Calculated properties

compound & space group & method & result \\
\hline
Sc$_3$Ir$_3$GeP$_2$ & P$\bar{6}$2m & r²SCAN & ρ$_{el}$-ph (T = 300 K, lowest-resistivity direction) 15.10 μΩ-cm; electrical resistivity anisotropy ratio (max/min) 8.05; phonon-limited resistivity at 77 K from the Ziman formula (r2SCAN) 5.70 μΩ-cm; temperature coefficient of the phonon-limited resistivity at room temperature in r2SCAN 0.37 % per K; Drude relaxation time at room temperature (r2SCAN) 11.0 fs; plasma energy ħω_p (r2SCAN) 3.50 eV \\
WP & P-6m2 & r²SCAN & ρ$_{el}$-ph (T = 300 K, lowest-resistivity direction) 7.54 μΩ-cm; electrical resistivity anisotropy ratio (max/min) 1.67; phonon-limited resistivity at 77 K from the Ziman formula (r2SCAN) 1.30 μΩ-cm; temperature coefficient of the phonon-limited resistivity at room temperature in r2SCAN 0.393 % per K; Drude relaxation time at room temperature (r2SCAN) 13.2 fs; plasma energy ħω_p (r2SCAN) 6.00 eV \\
Sr$_2$CuZnSi$_2$ & P$\bar{6}$m2 & GGA-PBEsol & ρ$_{el}$-ph (T = 300 K, lowest-resistivity direction) 12.51 μΩ-cm; electrical resistivity anisotropy ratio (max/min) 283.23; Ziman resistivity ρ$_e$-ph at T = 77 K 2.42 μΩ-cm; phonon-limited (1/ρ)(dρ/dT) at room temperature 0.38 % per K; electron mean free time in the Drude model at room temperature 20.2 fs; plasma frequency (PBEsol) 3.60 eV \\
Pt$_2$CuIn & P4/mmm & r²SCAN & ρ$_{el}$-ph (T = 300 K, lowest-resistivity direction) 5.39 μΩ-cm; electrical resistivity anisotropy ratio (max/min) 1.68; phonon-limited resistivity at 77 K from the Ziman formula (r2SCAN) 1.47 μΩ-cm; temperature coefficient of the phonon-limited resistivity at room temperature in r2SCAN 0.35 % per K; Drude relaxation time at room temperature (r2SCAN) 24.4 fs; plasma energy ħω_p (r2SCAN) 5.21 eV \\